First-principles data

According to LDA, zinc-blende SnC [F-43m] has a theoretical smallest direct gap of 0.798 eV. According to optB88-vdW, tantalum mononitride [P63mc, #186] has an electronic density of states near the Fermi level (within about 0.2 eV) of 0.205 states/eV per atom. According to rigid-ion Morse (force field), perovskite gadolinium scandium oxide ((001)-plane biaxial strain: -1.5%, cell clamped out of plane) has an E_strained − E_unstrained of 7.078 meV atom⁻¹ and a mean biaxial stress (tension positive) of -6.197 GPa. According to LDA, Al2AsGaSb2 [P3m1, #156] ((0001) in-plane biaxial strain of -0.75%) (remark: without LO-TO splitting) has a maximum zone-center phonon frequency (no LO-TO splitting) of 362 cm-1. According to GLLB-SC, ordered InAl0.5Ga0.5O3 [R3, #146] has an electron band mass of 0.29 m0. At the r2SCAN level, ordered In0.6Ga0.4P0.4As0.6 [R3m, #160] shows a volume of 25 Å3/atom. At the PBE level, CoAl3 [P42/mnm] shows an electronic density of states near the Fermi level (within about 0.4 eV) of 0.316 states/eV per atom. At the LDA level, a sheet of Tl2O shows an ionisation energy of 5.0 eV.